Calculated properties

1. Li2Au3 [P4/m]: LDA shear modulus 39 GPa, Young's modulus 105 GPa
2. CsTi2W5Si14N28 [Pm, #6]: r2SCAN shear modulus 45 GPa, Young's modulus 113 GPa
3. CsAlTa8SiTe8 [P4]: r2SCAN+rVV10 shear modulus 17 GPa, Young's modulus 44 GPa
4. AlBPN [R3m]: r2SCAN+rVV10 shear modulus 128 GPa, Young's modulus 310 GPa
5. RbAg7Al7MoF32 [P1, #1]: r2SCAN shear modulus 21 GPa, Young's modulus 56 GPa
6. KVN2 [R3, #146]: r2SCAN shear modulus 20 GPa, Young's modulus 53 GPa
7. Ni5FeO6 [C2/m, #12]: r2SCAN+U shear modulus 97 GPa, Young's modulus 252 GPa
8. orthorhombic copper metagermanate: r2SCAN+U shear modulus 30 GPa, Young's modulus 76 GPa
9. Mg5Zn11O(OH)15F15 [P1, #1]: r2SCAN shear modulus 44 GPa, Young's modulus 115 GPa
10. Ti3Nb2Au3C4 [P63/mmc, #194]: PBEsol shear modulus 96 GPa, Young's modulus 251 GPa
11. BiB2Se4 [P4/nnc, #126]: r2SCAN+rVV10 shear modulus 28 GPa, Young's modulus 67 GPa
12. SrLa2Cu2O7 [I4/mmm]: r2SCAN shear modulus 79 GPa, Young's modulus 203 GPa
13. Cs3Li2CuTe3 [Cmme, #67]: r2SCAN+rVV10 shear modulus 10 GPa, Young's modulus 26 GPa
14. Ho5Si2B8 [P4/mbm, #127]: r2SCAN shear modulus 109 GPa, Young's modulus 258 GPa
15. HfTiPd6 [P63/mmc, #194]: r2SCAN shear modulus 90 GPa, Young's modulus 234 GPa
16. Si2O3Cl2 [R-3, #148]: r2SCAN+rVV10 shear modulus 9 GPa, Young's modulus 23 GPa